Computed values

When IrTeF₇ (No. 12) is calculated with r²SCAN+rVV10, the net magnetic moment μ is 0.00 μB/atom. When V₃CrRu₄ (No. 229) is calculated with r2SCAN, the highest magnetic moment on any atom is 2.78 μ_B, the μ0M is 0.50 T, the unsigned degree of spin polarisation at EF is 67 % and the energy of the lowest non-ferromagnetic order relative to the ferromagnetic state is 55.2 meV per magnetic atom. We ran derived from the RPA on the spins' coupling (on r²SCAN+U's orbitals) on VOF (P-1) and found that its ΔE_RPA = E(FM) − E(lowest antiparallel order) is 60 meV per magnetic atom. When Cu₂NOF₅ (No. 9) is calculated with r²SCAN+rVV10, the highest magnetic moment on any atom is 0.77 μ_B, the μ0M is 0.00 T and the energy of the lowest non-ferromagnetic order relative to the ferromagnetic state is -7 meV per magnetic atom. When HfTi₂Mn₈Zn (No. 8) is calculated with r2SCAN, the calculated VBM–CBM gap is 0.00 eV. When tetragonal spinel CoV₂O₄ (start: HSE06) is calculated with G0W0@HSE06, the G0W0 quasiparticle band gap with an HSE06 starting point is 2.93 eV, the smallest same-spin direct gap from G0W0 on top of HSE06 is 2.95 eV, the splitting between majority- and minority-spin conduction band edges in HSE06-based G0W0 is 0.10 eV and the exchange splitting of the valence band maximum from G0W0 on top of HSE06 is 1.91 eV. We ran r2SCAN on Ba3YInSb4 (P63mc) and found that its density is 5.54 g/cm3, its ΔE vs. competing phases is 228 meV/atom, its atomisation energy per atom is 3.50 eV/atom and its density of states at the Fermi level is 0.25 per eV per atom. We ran r2SCAN on Fe₉Sn (No. 12) and found that its density is 8.24 g/cm3, its ΔE vs. competing phases is 26 meV/atom, its atomisation energy per atom is 4.50 eV/atom and its density of states at the Fermi level is 0.61 per eV per atom. When RbLi3TiS4 (P-1) is calculated with HSEsol, the formation energy is -1.50 eV/atom. We ran r2SCAN on marcasite CoS₂ and found that its formation energy is -0.46 eV/atom. Experimentally, CoS2 (Pa-3) has a formation enthalpy of -153.2 kJ/mol, or -0.5293 eV/atom (298 K). When Sr₂Pr₂FeGa₂ReO₁₂ (No. 15) is calculated with r2SCAN (remark: 4f levels left out), the calculated VBM–CBM gap is 0.35 eV. We ran r2SCAN on CaCuSnS₂ (No. 6) and found that its ΔE vs. competing phases is 41 meV/atom. We ran PBEsol on NiPd6Sn (P4/mmm) and found that its net magnetic moment μ is 0.00 μB/atom. We ran r²SCAN+U on Y₂TiVO₆ (No. 14) and found that its compression modulus is 186 GPa. When Ba₂Sc₂Se₅ (No. 46) is calculated with r2SCAN, the density is 4.49 g/cm3, the ΔE vs. competing phases is 71 meV/atom and the atomisation energy per atom is 4.87 eV/atom. We ran r²SCAN+U on CaMg12V5O18 (Cm) and found that its modulus of rigidity (G) is 122 GPa and its Young's modulus of elasticity is 293 GPa. We ran r2SCAN on MoB2O6 (C2) and found that its volume is 12.4 Å³ per atom. When BiRh₃S₆ (No. 14) is calculated with r²SCAN+rVV10, the density is 6.46 g/cm3, the ΔE vs. competing phases is 39 meV/atom and the atomisation energy per atom is 4.41 eV/atom. When Hf₂TiO₅ (No. 2) is calculated with r²SCAN+U, the density is 8.23 g/cm3 and the ΔE vs. competing phases is 122 meV/atom. When LiBa₄GaSb₄ (No. 23) is calculated with r²SCAN+rVV10, the volume is 36.0 Å³ per atom. When YSc(BO₃)₂ (No. 148) is calculated with r2SCAN, the modulus of rigidity (G) is 70 GPa and the Young's modulus of elasticity is 184 GPa. When SrCu2O3 (I41/amd) is calculated with r2SCAN, the net magnetic moment μ is 0.00 μB/atom. We ran r2SCAN on SrLaFeRuO₆ (No. 4) and found that its spin polarisation of the current along its most favourable direction is 0.00 %, its maximal altermagnetic spin-splitting energy is 0.00 eV, its avg. altermagnetic splitting ΔE_avg is 0.000 eV and its stabilization energy of the best altermagnetic state over the best non-altermagnetic state is -11.1 meV per magnetic atom. We ran r²SCAN+U on CaNiScO₄ (No. 14) (remark: the magnetic order is undecided) and found that its net magnetic moment μ is 0.14 μB/atom.